DFT results

When a (010) slab of TaNb2Mo3 (Amm2) (4.8 Å film) is calculated with WC, the work function φ is 3.39 eV. When a neutral magnesium vacancy defect (5-fold site) in Mg3MnN3 (Cmcm) (28-atom cell) is calculated with BEEF-vdW, the theoretical widest band gap in the vicinity of the Fermi level is 0.245 eV and the theoretical E_LUMO − E_HOMO is 0.000 eV. When a neutral O vacancy in Mn3O4 (I41/a) (28-atom cell) is calculated with r2SCAN, the average nearest-neighbor outward relaxation at the defect site is -0.049 Å and the maximum host-atom displacement Δr_max is 0.353 Å. When a neutral zinc vacancy defect (site 3 of 4) in ordered Mg0.125Zn0.875O (C2) (32-atom cell, from the pure elements) is calculated with PBEsol, the formation enthalpy is 5.60 eV. When ordered Ba0.5Ca0.5Mg0.5Zn0.5 (F-43m) is calculated with SOGGA, the average DOS within approximately ±0.4 eV of the Fermi level is 0.829 states/eV per atom. When Ga substituting for Al in Ag4Cu3Al (P3m1) (1 in 4) is calculated with r2SCAN, the a-axis length is 2.804 Å, the unit-cell parameter c is 17.70 Å, the average distance from the impurity site to the 12 nearest atoms is 2.816 Å and the ΔV/V (per-atom volumes) is 0.121 %. When cadmium replacing indium in Pd9In2Sb (P4/mmm) (1 in 8) is calculated with PBEsol, the ΔE_sub is 0.86 eV. When Hf substituting for La in LaCuO3 (R-3c) (1 in 8) is calculated with optPBE-vdW (remark: doubtful: it includes the strain energy of another functional's geometry), the ΔE_sub is -0.19 eV. We ran HSE06 on Sc2NO (C2/c) (remark: doubtful: it includes the strain energy of another functional's geometry) and found that its ΔH_f is -2.64 eV atom⁻¹. When Zn substituting for Ga in AgGa2AsSe2 (I-4m2) (1 in 10) is calculated with r2SCAN+D3(BJ), the ΔE_sub is 0.49 eV. We ran r2SCAN+rVV10 on hafnium replacing yttrium in Y2CoS2Te2O14 (P-1) (1 in 4) and found that its net spin magnetic moment per cell is 5 μB and its largest atomic spin magnetic moment is 2.629 μB. We ran r2SCAN on a neutral silicon vacancy defect (site 8 of 8) in SnGe5Si8 (R3m) (42-atom cell) and found that its maximum host-atom displacement Δr_max is 1.988 Å. We ran HSE06 on a neutral interstitial helium atom in Cs2ZnS2 (Ibam) (30-atom cell, from the pure elements) (remark: doubtful: it includes the strain energy of another functional's geometry) and found that its formation enthalpy is 0.22 eV. We ran r2SCAN on the (10-10) surface of UPdSn (P63/mmc) (12.8 Å film) and found that its average DOS within approximately ±0.2 eV of the Fermi level is 0.808 states/eV per atom, its spin polarization near the Fermi level is 39.06 % and its largest atomic spin magnetic moment is 2.509 μB. We ran PBEsol on a neutral platinum vacancy defect in Ba2PtSi (R3m) (28-atom cell) and found that its average DOS within approximately ±0.4 eV of the Fermi level is 0.787 states/eV per atom. When a neutral sulfur vacancy defect (next to 1 Hg and 3 Zn) in CdHg2Zn3S6 (P3m1) (48-atom cell) is calculated with DD-PBE0, the theoretical widest band gap in the vicinity of the Fermi level is 1.602 eV and the theoretical E_LUMO − E_HOMO is 1.602 eV.